Formula  Space group  Case  Method  Remark  Surface energy per unit area [J/m2]
SrCuBiS3  P21/m, no. 11  (010)-oriented surface, d_slab = 3.9 Å  SevenNet-l3i5 (machine-learned potential)  -  0.37
La2RuPd  Fm-3m, no. 225  (110)-oriented surface, d_slab = 10.1 Å  r2SCAN meta-GGA  -  0.76
ZrTiPt2Si2  R3m, no. 160  (11-20)-oriented surface, d_slab = 4.2 Å  r²SCAN+SOC  doubtful: it includes the strain energy of another functional's geometry  2.06
CoNi2InSb  P-6m2, no. 187  (11-20)-oriented surface, d_slab = 4.1 Å  optB88-vdW  -  1.23
BaLaFeO4  I4mm, no. 107  (100)-oriented surface, d_slab = 3.8 Å  GGA-PBEsol  -  0.78
HfSiC2  Pmc21  (010) surface, 6.2 Å film  GGA-PBEsol  -  2.08
IrIn2O6  P42/mnm, no. 136  (001)-oriented surface, d_slab = 9.8 Å  GGA-PBEsol  doubtful  1.60
Pt3Sn2  Pnma  (110) surface, 8.9 Å film  HISS  doubtful: it includes the strain energy of another functional's geometry  1.28
TaW2Mo2  R-3m, no. 166  (0001)-oriented surface, d_slab = 9.1 Å  GGA-PBEsol  -  3.37
orthorhombic platinum silicide  -  (110)-oriented surface, d_slab = 4.5 Å  MACE-MPA-0 (machine-learned potential)  -  1.29
TaW3Mo8  Immm  (001) surface, 14.2 Å film  r²SCAN+SOC  -  3.60
BaZn2AlGe  I4mm  (100) surface, 13.3 Å film  r²SCAN+SOC  -  0.81
Mn3Co  Fm-3m  (110) surface, 7.9 Å film  MEAM (force field)  -  1.50
CaCuBi  Pnma, no. 62  (010)-oriented surface, d_slab = 4.6 Å  HISS  doubtful: it includes the strain energy of another functional's geometry  0.77
Hf2ZrO  Pnna  (110) surface, 9.4 Å film  SevenNet-l3i5 (machine-learned potential)  -  1.02
MoNi2Si2  P4/mbm, no. 127  (100)-oriented surface, d_slab = 10.1 Å  HSE06 hybrid DFT  doubtful: it includes the strain energy of another functional's geometry  2.61
RaAg2SiSe4  I222, no. 23  (001)-oriented surface, d_slab = 4.2 Å  PET-MAD-S 1.6 (machine-learned potential)  doubtful  0.41
Ag2Cu  P4/nmm, no. 129  (110)-oriented surface, d_slab = 8.0 Å  EAM (force field)  -  1.12
BaCaF2  R-3m, no. 166  (10-10)-oriented surface, d_slab = 6.3 Å  r²SCAN+SOC  -  0.57
Ca4In3  R-3, no. 148  (11-20)-oriented surface, d_slab = 14.5 Å  DFT-LDA  doubtful: it includes the strain energy of another functional's geometry  0.91
SrMgZn  P4/nmm, no. 129  (101)-oriented surface, d_slab = 7.9 Å  HSE06 hybrid DFT  doubtful: it includes the strain energy of another functional's geometry  0.70
Nb2Mo3  C2/m, no. 12  (100)-oriented surface, d_slab = 19.4 Å  r2SCAN meta-GGA  -  2.81
Ta2NbRu2Cu  P4mm, no. 99  (110)-oriented surface, d_slab = 4.3 Å  HSE06 hybrid DFT  doubtful: it includes the strain energy of another functional's geometry  2.31
Hf2ZrIn3  Cmmm, no. 65  (010)-oriented surface, d_slab = 13.1 Å  WC  doubtful: it includes the strain energy of another functional's geometry  1.48